DFT results

| Crystal | Case | Theory | Remark | Length of the Mo–O bond [angstrom] | Smallest bond length d(Mo–Mo) [angstrom] | Largest bond length d(Mo–Mo) [angstrom] | Substrate–adsorbate bond distance d(Mo–O) [angstrom] | Substrate–adsorbate bond distance d(Mo–C) [angstrom] |
|---|---|---|---|---|---|---|---|---|
| Mo(110), with half a layer of O in threefold hollows (2×1) | surface Mo atom (bonded to O and 10 Mo, and to O and C of the adsorbate; 1.1 Å below the adsorbate-free surface's top heavy atom) beside intact adsorbed Mo(CO)6, coverage 0.89 per nm² | r²SCAN+rVV10 | at best metastable, as a reacted form is lower | 2.07 | 2.61 | 3.17 | 2.20 | 2.43 |